Simulation summary

reaction Rh(MeCp)(chd)* → Rh(cyclo[CH2CHCHCHCHCH])(MeCp)* + H* on Rh(100), chd: 1,3-cyclohexadiene; r²SCAN+rVV10//rev-vdW-DF2 (remark: the same calculation in rev-vdW-DF2 missed its lab check; a lower path, on which other bonds change too, may exist); transition-state energy referenced to the vapor-phase reactant: -1.33 eV
conversion of adsorbed (CH3)2NNH2 to adsorbed CH3N(CH2)NH2 plus adsorbed hydrogen on Ru(0001) covered beforehand by 0.6 p-cymene per nm², 1.59 nm² cell, cymene: p-cymene; optB88-vdW//rev-vdW-DF2 (remark: the same calculation in rev-vdW-DF2 missed its lab check on clean surfaces' barriers; any barrier to entering the layer is left out); transition-state energy referenced to the vapor-phase reactant: -0.85 eV